r²SCAN+SOC gives MgScIr₄ [F4̄3m] (under uniaxial strain of +1% in the [111] direction, other dimensions fixed) a density of states within about 0.2 eV of the Fermi level of 0.882 states/eV per atom.

TM gives ScNbMnFe [P4₂/mmc] (remark: doubtful: it includes the strain energy of another functional's geometry) an energy relative to the F-43m order of 9.516 meV/atom.

vdW-DF-C09 gives NaGaTe₂ [P4̄m2] ((001) in-plane biaxial strain of -1%) a volume of 33.7 Å³/atom.

r²SCAN predicts that BeCu₂GeS₄ [Ama2] has a computed band gap of 0.69 eV.

PET-OMat-S (machine-learned potential) gives Rh₂Au [P3̄m1] a volume of 15.4 Å³/atom.

MACE-MPA-0 (machine-learned potential) predicts that V₂NiRu₇Si₆ [Fmm2] ((001) in-plane biaxial strain of -2.25%) has an energy relative to the unstrained cell of 14.47 meV/atom and a mean in-plane stress, positive in tension of -8.097 GPa.

MACE-MPA-0 (machine-learned potential) gives IrSbTe [Pmn2₁] (at the lattice parameters of IrAsTe) a shear modulus (Hill average) of 75.52 GPa, a Young's modulus (Hill average) of 202.4 GPa, a Poisson's ratio (Hill average) of 0.340, a longitudinal speed of sound in a polycrystal of 5.186 km/s, a transverse speed of sound in a polycrystal of 2.551 km/s and an elastic Debye temperature of 308.8 K.

GGA-PBEsol gives Sr₂SnBr₈ [C2/m] a formation energy of -1.56 eV/atom.

r²SCAN predicts that Si₅CSn₄ [R3m] has a volume of 23.5 Å³/atom.

GGA-PBEsol gives Mg₂Be₃Se₄Te [Imm2] a computed band gap of 1.37 eV.

sX-LDA gives Th₄N₂Bi₂SO [C222] an onset of strong absorption (10 per μm) of 1.136 eV, a reflectance at 589 nm of 40.41 %, a refractive index at 589 nm of 4.055, an extinction coefficient at 589 nm of 1.290, a refractive index at 193 nm of 1.521 and an extinction coefficient at 193 nm of 1.661.

G0W0+BSE predicts that ordered Mg₀.₅Zn₀.₅S [P4̄m2] ((001) in-plane biaxial strain of -0.75%) has a refractive index at 589 nm with excitons of 2.262.

HLE16 gives ordered BaPdSe₀.₅S₁.₅ [P1̄] (remark: doubtful) a hole mass (harmonic mean over directions) of 2.207 m_e.

r²SCAN gives Pd6SbTe2 [I4mm] (at 5 GPa) a lattice constant a of 4.051 Å, a lattice constant c of 20.14 Å, a density of 10.20 g/cm³, a mean distance to the nearest neighbour of 2.674 Å, a shortest distance from Pd to its first shell of neighbours of 2.553 Å and a longest distance from Pd to its first shell of neighbours of 2.872 Å.

LDA gives ordered Cd₀.₅Hg₀.₂₅Zn₀.₂₅S [Pm] ((001) plane strained biaxially by +3%, remaining dimensions unchanged) a hole mass (harmonic mean over directions) of 0.273 m_e, an energy relative to the unstrained cell of 18.68 meV/atom and a mean in-plane stress, positive in tension of 4.064 GPa.

HSE predicts that Ti3TaC3 [Cmcm] (-0.8% biaxial strain in the (010) plane) has a volume of 11.3 Å³/atom.